Calculated properties

[r2SCAN+U+rVV10 shifted to the HSE06 gap] LiBiMnBr₆ in P-31c: refractive index at 589 nm (across c) = 2.24, refractive index at 589 nm (along c) = 2.19